Simulation summary

Ti replacing Co (Ti_Co) in FeSi-type cobalt monosilicide was studied in DFT-r2SCAN (remark: not checked against measurements), where its minimum principal component of the elastic dipole tensor (positive = expansive) equals 14.0 eV, its P_2, elastic dipole tensor eigenvalue with P_1 ≤ P_2 ≤ P_3 (positive for expansion) equals 14.0 eV and its largest eigenvalue of the defect force-dipole tensor (positive when the defect expands the lattice) equals 20.0 eV. Substitutional Co (Co_Ge) in diamond-cubic germanium (Fd-3m) (most stable geometry for each charge state) was studied in HSEsol, where its P_min (q = 0), lowest principal value of the elastic dipole tensor P_ij (P > 0 for expansion) equals -4.3 eV, its second-largest principal component of the elastic dipole tensor for charge state 0 (positive if the defect expands the lattice) equals -4.3 eV and its elastic dipole tensor, max. principal value (q = 0, > 0 for expansion) equals 2.6 eV. A Ta-vacancy complex (V_Ir–Ta_Ir) in fcc iridium (Fm-3m) (in the lowest-lying minimum on its diffusion path) was studied in DFT-r2SCAN (remark: a rival form or path lies close; the same calculation in PBEsol missed its lab check), where its minimum principal component of the elastic dipole tensor (positive = expansive) equals -8.5 eV, its P_2, elastic dipole tensor eigenvalue with P_1 ≤ P_2 ≤ P_3 (positive for expansion) equals -4.7 eV and its largest eigenvalue of the defect force-dipole tensor (positive when the defect expands the lattice) equals -4.4 eV. Within DFT-HSE06, an interstitial H atom paired with a Sc vacancy (H_i–V_Sc) in cubic scandium(III) oxide (most stable geometry for each charge state) (remark: not checked against measurements) is found to have a P_min (q = 0), lowest principal value of the elastic dipole tensor P_ij (P > 0 for expansion) of -2.3 eV, a second-largest principal component of the elastic dipole tensor for charge state 0 (positive if the defect expands the lattice) of 8.1 eV and an elastic dipole tensor, max. principal value (q = 0, > 0 for expansion) of 11.1 eV.